With LDA on r2SCAN+rVV10 geometries, we obtain for tungsten substituted on the hafnium site at the 180° domain wall on (100) in ferroelectric Pca2_1 HfO₂ (with the tetragonal pattern kept and the polar layers in register, charge +2, defect at (0, 0, 0) of the non-polar parent's cell, one defect per 51 Å² of wall) (remark: not checked against measurements; uncorrected for its images' field, which can attract the wall) an absolute domain-to-domain energy difference of the defect of 0.007 eV.
With HSE06 on r2SCAN+rVV10 geometries, we obtain for polar orthorhombic Pca2₁ HfO₂ with La on an Hf site paired with a vacant O site at the 180° domain wall on (100) (with the tetragonal pattern reversed and the polar layers in register, charge +1, defect at (0, 0, 0) and (-0.25, -0.25, 0.25) of the non-polar parent's cell, 3-fold O site, one defect per 51 Å² of wall) (remark: not checked against measurements; uncorrected for its images' field, which can attract the wall) an absolute domain-to-domain energy difference of the defect of 0.002 eV.
With LDA on r2SCAN+rVV10 geometries, we obtain for silicon substituted on the hafnium site at the 180° domain wall on (010) in ferroelectric Pca2_1 Hf₀.₅Zr₀.₅O₂ (with the tetragonal pattern kept and the polar layers in register, cations ordered in planes that alternate along c, at -2% biaxial strain across the polar axis, charge 0, defect at (0, 0, 0) of the non-polar parent's cell, one defect per 53 Å² of wall) (remark: not checked against measurements) an absolute domain-to-domain energy difference of the defect of 0.011 eV.
Calculations on polar orthorhombic Pca2₁ ZrO₂ with Al on an Zr site paired with a vacant O site at the 180° domain wall on (010) (with the tetragonal pattern reversed and the polar layers in register, which is locally Pbca, charge +1, defect at (0, 0, 0) and (-0.25, -0.25, -0.25) of the non-polar parent's cell, 3-fold O site, one defect per 54 Å² of wall) with r2SCAN on r2SCAN+rVV10 geometries (remark: not checked against measurements; the defect partly reverses its neighbours; the defect changes its form as the wall passes; uncorrected for its images' field, which can attract the wall) yield an absolute domain-to-domain energy difference of the defect of 0.383 eV.
Calculations on magnesium substituted on the hafnium site at the 180° domain wall on (100) in ferroelectric Pca2_1 HfO₂ (with the tetragonal pattern kept and the polar layers in register, charge -2, defect at (0, 0, 0) of the non-polar parent's cell, one defect per 51 Å² of wall) with HSE06 on r2SCAN+rVV10 geometries (remark: not checked against measurements; uncorrected for its images' field, which can attract the wall) yield an absolute domain-to-domain energy difference of the defect of 0.007 eV.